DFT results

formula, space group, system, method, result
monoclinic C2H8N4O3, "P21/c, monoclinic", at 0.5 GPa, r2SCAN+D3(BJ), unit-cell edge length a 8.877 Å; b-axis lattice constant 4.809 Å; unit cell dimension c 12.97 Å; density 1.633 g/cm^3; avg. NN distance r_NN 1.075 Å; minimum distance from H to its nearest neighbors 0.979 Å
tetragonal CoGa2MgSr, "P4/mmm, tetragonal", no spin, GGA-PBEsol, unit-cell edge length a 4.602 Å; unit cell dimension c 4.768 Å; density 5.102 g/cm^3; avg. NN distance r_NN 2.508 Å
tetragonal RhTi4Zn, "P4/nmm, tetragonal", +1.5% uniaxial strain along [110], r²SCAN, unit-cell edge length a 3.067 Å; unit cell dimension c 20.11 Å; density 6.319 g/cm^3; avg. NN distance r_NN 2.699 Å; minimum distance from Ti to its nearest neighbors 2.668 Å; d_max from Ti to its first coordination shell 3.484 Å
trigonal NbPtS6Sn, "P3m1, trigonal", at 1 GPa, r2SCAN+rVV10, unit-cell edge length a 3.523 Å; unit cell dimension c 16.74 Å; density 5.529 g/cm^3; avg. NN distance r_NN 2.472 Å; minimum distance from S to its nearest neighbors 2.381 Å; d_max from S to its first coordination shell 2.533 Å
rhombohedral double perovskite Ba2BiO6Ta, -, at 6 GPa, HSE, unit-cell edge length a 6.011 Å; unit cell dimension c 14.44 Å; density 8.387 g/cm^3; avg. NN distance r_NN 2.147 Å; minimum distance from O to its nearest neighbors 1.978 Å; d_max from O to its first coordination shell 1.978 Å
monoclinic LuNbSe4, "C2/c, monoclinic", -0.5% biaxial strain in the (001) plane, r²SCAN, unit-cell edge length a 8.035 Å; b-axis lattice constant 13.95 Å; unit cell dimension c 6.417 Å; density 6.709 g/cm^3; avg. NN distance r_NN 2.570 Å; minimum distance from Se to its nearest neighbors 2.439 Å
Pb2Zn2S3Te, Amm2, at 3 GPa, HSE, unit-cell edge length a 4.041 Å; b-axis lattice constant 8.958 Å; unit cell dimension c 11.65 Å; density 6.054 g/cm^3; avg. NN distance r_NN 2.509 Å; minimum distance from Pb to its nearest neighbors 2.759 Å
SrMnSb2, P4/nmm, +1.5% biaxial strain in the (001) plane, r²SCAN, unit-cell edge length a 4.472 Å; unit cell dimension c 11.57 Å; density 5.539 g/cm^3; avg. NN distance r_NN 3.038 Å; minimum distance from Sr to its nearest neighbors 3.449 Å; d_max from Sr to its first coordination shell 3.872 Å
monoclinic Br5Ca4Sb, "C2/m, monoclinic", +1.5% uniaxial strain along [010], HSE, unit-cell edge length a 18.68 Å; b-axis lattice constant 4.444 Å; unit cell dimension c 8.592 Å; density 3.281 g/cm^3; avg. NN distance r_NN 2.974 Å; minimum distance from Br to its nearest neighbors 2.923 Å
PbTiGeO5, C2/c, -, r²SCAN, unit-cell edge length a 6.876 Å; b-axis lattice constant 9.144 Å; unit cell dimension c 7.265 Å; density 6.484 g/cm^3; avg. NN distance r_NN 1.877 Å; angle between the a and c axes of the conventional cell 113.9 degrees
Y6ScInN8, P2/m, -, HSE, unit-cell edge length a 5.902 Å; b-axis lattice constant 3.402 Å; unit cell dimension c 11.20 Å; density 6.037 g/cm^3; avg. NN distance r_NN 2.382 Å; angle between the a and c axes of the conventional cell 99.86 degrees
tetragonal Mo2Ti5, "I4/mmm, tetragonal", -, r²SCAN, unit-cell edge length a 3.109 Å; unit cell dimension c 24.22 Å; density 6.120 g/cm^3; avg. NN distance r_NN 2.770 Å
hexagonal MoNi7, "P-6m2, hexagonal", +0.5% biaxial strain in the (0001) plane, r²SCAN, unit-cell edge length a 5.026 Å; unit cell dimension c 4.051 Å; density 9.498 g/cm^3; avg. NN distance r_NN 2.483 Å; minimum distance from Mo to its nearest neighbors 2.505 Å; d_max from Mo to its first coordination shell 2.513 Å
KOsOCl4, C2/m, +0.8% uniaxial strain along [010], r2SCAN+D3(BJ), unit-cell edge length a 12.11 Å; b-axis lattice constant 3.736 Å; unit cell dimension c 7.202 Å; density 4.158 g/cm^3; avg. NN distance r_NN 2.320 Å; minimum distance from O to its nearest neighbors 1.868 Å
orthorhombic CClF3, "Cmc21, orthorhombic", at 4 GPa, HSE06+D3, unit-cell edge length a 6.603 Å; b-axis lattice constant 9.003 Å; unit cell dimension c 4.395 Å; density 2.656 g/cm^3; avg. NN distance r_NN 1.409 Å; minimum distance from F to its nearest neighbors 1.331 Å
tetragonal Au4Ba2GaZn3, "P-4m2, tetragonal", +4.5% biaxial strain in the (001) plane, r²SCAN, unit-cell edge length a 4.955 Å; unit cell dimension c 9.608 Å; density 9.349 g/cm^3; avg. NN distance r_NN 2.818 Å; minimum distance from Ba to its nearest neighbors 3.408 Å; d_max from Ba to its first coordination shell 3.770 Å